Simulation summary

Y2FeZnC (space group P4/mmm) by DFT-PBEsol => lowest optical phonon frequency at Γ (imaginary shown as negative) 55.40 cm-1
Cd2MgS2Se (space group I-4m2, #119), +2.4% biaxial strain parallel to (001) by DFT (r2SCAN) => lowest optical phonon frequency at Γ (imaginary shown as negative) 48.09 cm-1, lattice thermal conductivity at 300 K, averaged over x, y and z 7.319 W/m·K, phonon thermal conductivity κ_ph in the plane normal to c at 300 K 8.194 W/m·K, average κ_L at 300 K (isotopically pure) 7.492 W/m·K
ZrTa3C4 (space group Pmmm, #47) by DFT-PBEsol => lowest optical phonon frequency at Γ (imaginary shown as negative) 92.53 cm-1, e-ph coupling constant 0.680, electronic mean free path ℓ at 300 K 5.109 nm
Bi3Ba2 (space group Immm, #71), -2% biaxial strain parallel to (001) by DFT (r2SCAN) => lowest optical phonon frequency at Γ (imaginary shown as negative) 39.84 cm-1
Ta4Pt (space group R-3m) by DFT-PBEsol => lowest optical phonon frequency at Γ (imaginary shown as negative) 93.60 cm-1
PbSnBa2O6 (space group C2/m, #12), under uniaxial strain of -2% in the [100] direction by hybrid DFT (HSE06) => lowest optical phonon frequency at Γ (imaginary shown as negative) 32.98 cm-1
GaIn3Sb4 (space group R-3m, #166) by PET-OMat-S (machine-learned potential) => lowest optical phonon frequency at Γ (imaginary shown as negative) 30.71 cm-1
Cu2In2STe3 (space group C2) by DFT-PBEsol => lowest optical phonon frequency at Γ (imaginary shown as negative) 52.25 cm-1